- w-aluminium nitride, N_i, charge 0, spin 1/2, about Cs symmetry, nucleus: Al with 4 N at 1.87 to 1.90 Å, 4.44 Å from the atom with the most spin, mean of 2 alike: HSE06 (remark: the isotropic part lacks core polarization) isotropic ²⁷Al hyperfine coupling a 4.01 MHz, axial ²⁷Al hyperfine coupling b (A∥ = a + 2b) 0.63 MHz
- Bi-substituted InAs (F-43m, 1.56% Bi occupancy on the As site, 2.8×10²⁰ cm⁻³), periodic impurity array (q = 0), undoped r2SCAN+rVV10 latt. params., w/o SOC: r²SCAN (remark: not checked against measurements) band velocity relative to the undoped band's (corrected for the array's band folding, conduction band, at the level that one electron per dopant would reach) 1, spectral weight kept by the unfolded band (conduction band, at the level that one electron per dopant would reach) 99 %, share of the band on Bi (conduction band, at the level that one electron per dopant would reach) 0.4 %, share of the band on the replaced atom before doping (conduction band, at the level that one electron per dopant would reach) 0.6 %
- electron-impact cracking of SnHCl gas to SnH⁺ + Cl + 2e⁻: r2SCAN-D4//ωB97X-D3(BJ) (remark: not checked against measurements) thermochemical threshold energy at 0 K 11.35 eV
- gaseous Ag(CO), name: carbonylsilver: binary-encounter-Bethe (BEB) theory on Hartree-Fock orbitals with an ωB97M-V threshold (remark: not checked against measurements; Hartree-Fock's electronic state may differ from DFT's) peak total electron-impact ionization cross section 7.81 Å², electron energy at the peak of the ionization cross section 83 eV
- amorphous In-Ga-O with In:Ga = 1:1, O vacancy (charge +1; the missing O was bonded to 3 Ga; nearest metals Ga at 1.9 Å, Ga at 2.2 Å, Ga at 2.2 Å, Ga at 3.3 Å and In at 3.3 Å): LAK on r2SCAN geometries (remark: not checked against measurements; a learned potential made the glass; it may ionize in a larger cell; this form is never the stable one in HSE06) standard deviation of the whole ESR pattern from In, Ga and H hyperfine splittings 81.9 mT, standard deviation of the whole ESR pattern from In, Ga and H hyperfine splittings (without the nucleus that adds most) 26.3 mT, participation ratio of the spin (as a share of a cell of about 180 atoms) 0.045
- a-InGaZnO4 (low density, 5.24 g/cc), O atom (bonded to 3 In and 1 Zn; 2.54 Å from the defect) at an O vacancy holding two H (charge 0; as two H on metals; the missing O was bonded to 2 In and 2 Zn; nearest metals In at 1.9 Å, In at 2.2 Å, Zn at 2.3 Å, Zn at 2.3 Å and Ga at 3.4 Å): LAK on r2SCAN geometries (remark: such values missed their lab check; a learned potential made the glass) quadrupole coupling C_Q of ¹⁷O 1.61 MHz
- H_i in a-Ga-Zn-O (Ga:Zn = 1:1), charge: 0, H–Zn bonds: 1.72 Å and 1.81 Å, nearest O to H: 2.49 Å: r²SCAN (remark: a learned potential made the glass) Bader charge of H -0.19 e
- shorted MIM capacitor with a wurtzite AlN(0001) dielectric and Ta(111) electrodes, sharp-interface monodomain model, 8 cation planes, Ta (bcc, Im-3m) strained to the film's in-plane cell: PBEsol with a finer k-mesh on r2SCAN+rVV10 geometries (remark: the same calculation in HSE06 missed its lab check; an electrode reconstructed) electron barrier (interface that the polarization points away from) 2.09 eV, electron barrier (interface that the polarization points toward) 2.16 eV, hole barrier (interface that the polarization points away from) 2.14 eV, hole barrier (interface that the polarization points toward) 2.06 eV